Calculated properties

[PBEsol] ordered Sr0.5Ca0.5TiO3 in Pmm2: calculated smallest direct gap = 2.255 eV
[PBEsol] ordered Hf0.5Zr0.25Ti0.25N in Cm, biaxially strained by +3% in the (010) plane: calculated band gap = 0.00 eV
[RPBE] ordered Cd0.5Zn0.5Al2O4 in F-43m: volume = 10.6 Å³/atom
[PBEsol] PbCdSe2 (lead cadmium selenide) in P3m1: mean electron effective mass = 0.34 m_e
[PET-OMat-S (machine-learned potential)] K2SeBr6 in Fm-3m, +0.5% [110] uniaxial strain: energy relative to the unstrained cell = 0.023 meV/atom, uniaxial stress, positive in tension = 0.050 GPa
[PBEsol] ordered Si0.75Ge0.25 in P3m1, pressurized to 1.5 GPa: calculated band gap = 0.20 eV
[HSE06] ordered InP0.5As0.5 in P-4m2, pressurized to 2 GPa: calculated smallest direct gap = 0.647 eV
[revPBE+D3(BJ)] GaBNP in P-6m2, +2.4% [11-20] uniaxial strain: energy relative to the unstrained cell = 9.376 meV/atom, uniaxial stress, positive in tension = 8.799 GPa